Computed values

bare rutile TiO2(110), ordered monolayer of the alcohol C4H10O (R-OH → RO* + H*, R = butyl, H* on a surface anion), 2.61 × 10¹⁴ molecules/cm², 1 per cell by optB88-vdW on rev-vdW-DF2 geometries (remark: not checked against measurements; sensitive to the slab's thickness) → energy of reaction per attached molecule starting from the unfunctionalised substrate and the gas (negative if downhill) -1.66 eV
bare AlN(10-10), ordered monolayer of the thiol C4H10S (R-SH → RS* + H*, R = butyl, H* on a surface anion), 4.32 molecules per nm², 2 per cell by BEEF-vdW on rev-vdW-DF2 geometries (remark: not checked against measurements) → energy of reaction per attached molecule starting from the unfunctionalised substrate and the gas (negative if downhill) -2.96 eV
clean (110) facet of RuAl, ordered monolayer of the thiol C6HF5S (R-SH → RS* + ½ H2, R = pentafluorophenyl), 3.99 × 10¹⁴ molecules/cm², 2 per cell by BEEF-vdW on rev-vdW-DF2 geometries (remark: not checked against measurements; r2SCAN+rVV10's magnetism here may be an artefact; a packing with broken molecules is lower, so the layer may not last) → energy of reaction per attached molecule starting from the unfunctionalised substrate and the gas (negative if downhill) -1.78 eV
bare Al(111) surface, ordered monolayer of the alcohol C10H5F17O (R-OH → RO* + ½ H2, R = 1H,1H,2H,2H-perfluorodecyl), 3.63 × 10¹⁴ molecules/cm², 1 per cell by optB88-vdW on rev-vdW-DF2 geometries (remark: not checked against measurements; a thicker slab binds a little more weakly) → energy of reaction per attached molecule starting from the unfunctionalised substrate and the gas (negative if downhill) -2.23 eV
bare Cu(110) surface, ordered monolayer of the phosphonic acid C12H27O3P (R-PO(OH)2 → RPO3H* + ½ H2, R = dodecyl), 3.19 × 10¹⁴ molecules/cm², 2 per cell by optB88-vdW on rev-vdW-DF2 geometries (remark: not checked against measurements; a thicker slab binds a little more weakly) → energy of reaction per attached molecule starting from the unfunctionalised substrate and the gas (negative if downhill) -3.14 eV
clean (10-10) facet of GaN, ordered monolayer of the alcohol C18H38O (R-OH → RO* + H*, R = octadecyl, H* on a surface anion), 3.04 × 10¹⁴ molecules/cm², 1 per cell by r2SCAN+rVV10 on rev-vdW-DF2 geometries (remark: not checked against measurements) → energy of reaction per attached molecule starting from the unfunctionalised substrate and the gas (negative if downhill) -4.05 eV
clean θ-TaN(0001) (Ta-terminated), ordered monolayer of the amine C10H6F17N (R-NH2 → RNH2*, R = 1H,1H,2H,2H-perfluorodecyl), 3.84 × 10¹⁴ molecules/cm², 2 per cell by optB88-vdW on rev-vdW-DF2 geometries (remark: not checked against measurements; the uncoated surface has a lower, rebuilt form) → energy of reaction per attached molecule starting from the unfunctionalised substrate and the gas (negative if downhill) -2.36 eV
bare rutile SnO2(110), ordered monolayer of the phosphonic acid C11H25O3P (R-PO(OH)2 → RPO3H* + H*, R = undecyl, H* on a surface anion), 2.33 × 10¹⁴ molecules/cm², 1 per cell by optB88-vdW on rev-vdW-DF2 geometries (remark: not checked against measurements; sensitive to the slab's thickness; protons moved, so the layer isn't quite the equation's product) → energy of reaction per attached molecule starting from the unfunctionalised substrate and the gas (negative if downhill) -4.91 eV